{"formula": "La1 Ni8 P2", "sg": "C2/m", "case": "neutral V_{Ni} defect (next to 9 Ni and 2 P), pure-element reservoirs, 33-atom supercell", "xc": "rMS-RPBEl", "remark": "doubtful: it includes the strain energy of another functional's geometry", "formation energy E_f [eV]": 1.30}
{"formula": "Bi1 Hf1 Zr1", "sg": "I4mm", "case": "neutral V_{Zr} defect, pure-element reservoirs, 27-atom supercell", "xc": "OFR2", "remark": "doubtful: it includes the strain energy of another functional's geometry", "formation energy E_f [eV]": 1.93}
{"formula": "(100)-oriented Au1 Ba1 Si1 Zn2 surface", "sg": "I4mm", "case": "8.8-Å-thick slab", "xc": "r²SCAN", "E_surf [J/m2]": 0.83}
{"formula": "La2 P4 Pt1 Rh3", "sg": "C222", "case": "neutral C_{i} defect, pure-element reservoirs, 30-atom supercell", "xc": "rev-vdW-DF2", "remark": "doubtful: it includes the strain energy of another functional's geometry", "formation energy E_f [eV]": 2.51}
{"formula": "Hf2Ti2VSe10", "sg": "C2/m", "xc": "HSEsol", "magnetic moment per atom [Bohr magnetons per atom]": 0.10}
{"formula": "CsCl-type FeAl", "case": "Pt_{Fe} defect, with 25% platinum", "xc": "r²SCAN", "remark": "doubtful: the cells may be in different spin or electronic states, so their differences needn't come from the stated change", "DOS near EF (about ±0.4 eV) [states/eV per atom]": 0.662, "degree of spin polarisation around EF [%]": -50.72, "total spin moment per cell [Bohr magnetons]": 6.019, "largest atomic spin magnetic moment [Bohr magnetons]": 2.252}
{"formula": "TiAl7", "sg": "C2/m", "case": "Nb substituting for Ti, 1 in 9", "xc": "PBEsol", "substitution energy [eV]": 0.16}
{"formula": "As2 Cu1 In3 Se2", "sg": "P-4m2", "case": "neutral Cu_{As} defect, pure-element reservoirs, 32-atom supercell", "xc": "r²SCAN", "formation energy E_f [eV]": 2.80}